Cd2 Hg1 Mg2 S6 Zn1 (space group Cm, monoclinic)
functional: WC
energy of mixing from Cd2Hg3ZnS6 and Cd2Mg3ZnS6 in the Cm structure: -2.597 meV/atom